Calculated properties

With DFT-r2SCAN, we obtain for B trapped at a vacancy of Ta in TaN (tantalum nitride) in #189 (lowest-energy Ta site, B coordinated to 2 N) (remark: rough, from a coarse k-mesh) a relaxation volume of -4.0 Å^3.

With a mean-field microkinetic model on rev-vdW-DF2 (worse than guessing on published processes), we obtain for thermal ALD of NiSi on Ni/Si-terminated NiSi(111) from Ni(iPr-amd)2, then SiH3N(CH3)2 (doses: 10 Pa for 2 s then 100 Pa for 10 s, with 5 s purges, iPr-amd: N,N'-diisopropylacetamidinate) (remark: this model missed its lab check; growth from the precursor alone may be false; the precursor already loosens a ligand as it lands; the model has no sink for the precursor's carbon, so any that stays limits growth; no growth of NiSi, with solid SiC favoured; that may be false, as this functional puts deposition too far uphill) a net Si deposition per ALD cycle at 300 °C of 0.0068 atoms/nm², a net Ni deposition per ALD cycle at 400 °C of 0.0088 atoms/nm² and a net Si deposition per ALD cycle at 400 °C of 0.018 atoms/nm².

Calculations on substitutional Sn on the Ga site paired with substitutional Mn on the Ga site (Sn_Ga–Mn_Ga) in wurtzite gallium nitride (charge 0, spin 5/2, about C1 symmetry, nucleus: Ga with 4 N at 1.90 to 1.98 Å, 3.23 Å from the atom with the most spin, the lower in isotropic coupling's size of 2 such) with DFT-HSE06 yield a ⁶⁹Ga quadrupole coupling constant of 16.0 MHz, an EFG asymmetry parameter η of 0.81, a spin-up minus spin-down electron count in the atom's Voronoi cell of 0.008 electrons, a s-orbital spin population in the atom's PAW sphere of 0.002 electrons, a l = 1 component of the spin population in the atom's PAW sphere of 0.004 electrons and a Nd↑ − Nd↓ in the atom's PAW sphere of 0.002 electrons.

Calculations on C on O's site next to a vacancy of O in α-Al2O3 in R-3c (net spin 0 μB at charge +2 and 1 μB at charge +1, in a metastable form at charge +1) with r2SCAN + one-dimensional multiphonon theory with HSE06 coupling (remark: it has rearranged away from the named sites; a lower electronic state was found; the carrier changes its orbital on the way; such values missed their lab check badly, and real capture can be far faster) yield a σp (direct multiphonon, 300 K, q = +1) of 1.1e-19 cm².